r2SCAN+rVV10 run on monoclinic C15H20N2O in Cc finished: mean atoms-in-molecules (AIM) charge on C = 0.12 e, mean atoms-in-molecules (AIM) charge on H = 0.05 e, mean atoms-in-molecules (AIM) charge on O = -1.26 e, mean atoms-in-molecules (AIM) charge on N = -0.84 e
r2SCAN+rVV10 run on C10H6O6 in C2/c finished: mean atoms-in-molecules (AIM) charge on C = 0.53 e, mean atoms-in-molecules (AIM) charge on H = 0.32 e, mean atoms-in-molecules (AIM) charge on O = -1.20 e
DFT (r2SCAN) run on monoclinic Ba4 Ir3 O12 Y1 in C2/m finished: mean atoms-in-molecules (AIM) charge on Ba = 1.62 e, mean atoms-in-molecules (AIM) charge on Y = 2.19 e, mean atoms-in-molecules (AIM) charge on Ir = 1.75 e, mean atoms-in-molecules (AIM) charge on O = -1.16 e
DFT (r2SCAN) run on tetragonal Au1 Cu1 Pd1 in I4mm finished: mean atoms-in-molecules (AIM) charge on Pd = -0.12 e, mean atoms-in-molecules (AIM) charge on Cu = 0.33 e, mean atoms-in-molecules (AIM) charge on Au = -0.21 e
r2SCAN+U+rVV10 run on monoclinic Cl4 Co1 Li1 Rb1 in P2_1/m finished: mean atoms-in-molecules (AIM) charge on Rb = 0.88 e, mean atoms-in-molecules (AIM) charge on Li = 0.91 e, mean atoms-in-molecules (AIM) charge on Co = 1.21 e, mean atoms-in-molecules (AIM) charge on Cl = -0.75 e
DFT (r2SCAN) run on tetragonal Co2B (dicobalt boride) in I4/mcm finished: mean atoms-in-molecules (AIM) charge on Co = 0.18 e, mean atoms-in-molecules (AIM) charge on B = -0.35 e
DFT (r2SCAN) run on hexagonal Ga1 Hf1 Ru1 in P-62m finished: mean atoms-in-molecules (AIM) charge on Hf = 1.59 e, mean atoms-in-molecules (AIM) charge on Ru = -1.46 e, mean atoms-in-molecules (AIM) charge on Ga = -0.12 e
DFT (r2SCAN) run on monoclinic Pt7 Ti3 in C2/m finished: mean atoms-in-molecules (AIM) charge on Ti = 1.65 e, mean atoms-in-molecules (AIM) charge on Pt = -0.71 e
r2SCAN+U run on monoclinic Mn1 O6 Rb1 W1 Y1 in P2_1 finished: mean atoms-in-molecules (AIM) charge on Rb = 0.87 e, mean atoms-in-molecules (AIM) charge on Y = 2.25 e, mean atoms-in-molecules (AIM) charge on Mn = 1.52 e, mean atoms-in-molecules (AIM) charge on W = 3.15 e, mean atoms-in-molecules (AIM) charge on O = -1.30 e
DFT (r2SCAN) run on monoclinic Al11 Pd1 Y1 in C2/m finished: mean atoms-in-molecules (AIM) charge on Y = 1.57 e, mean atoms-in-molecules (AIM) charge on Pd = -2.87 e, mean atoms-in-molecules (AIM) charge on Al = 0.12 e
DFT (r2SCAN) run on tetragonal Au1 Pd12 Sn3 in P4/mmm finished: mean atoms-in-molecules (AIM) charge on Pd = -0.21 e, mean atoms-in-molecules (AIM) charge on Au = -0.19 e, mean atoms-in-molecules (AIM) charge on Sn = 0.89 e
DFT (r2SCAN) run on tetragonal Mo1 Pd4 Ti5 in P4/mmm finished: mean atoms-in-molecules (AIM) charge on Ti = 1.32 e, mean atoms-in-molecules (AIM) charge on Mo = -1.09 e, mean atoms-in-molecules (AIM) charge on Pd = -1.37 e